Computed values

1. ordered Sn0.5Ge0.125Si0.375 [Amm2], Al substitutional on Ge (Al_Ge), site fraction 1/4: DFT (r2SCAN) substitution energy 0.52 eV
2. NbS3SeSn [P3m1], P substitutional on S (P_S) (site 6 of 6), site fraction 1/18: SevenNet-0 (machine-learned potential) (remark: doubtful: it includes the strain energy of another functional's geometry) substitution energy 0.74 eV
3. L12-ordered Au3Cu, Sc substitutional on Au (Sc_Au), site fraction 1/24: PET-MAD-S 1.6 (machine-learned potential) substitution energy -1.98 eV
4. PtSi2 [Pnnm], Sn substitutional on Pt (Sn_Pt), site fraction 1/8: hybrid DFT (HSE06) substitution energy 2.95 eV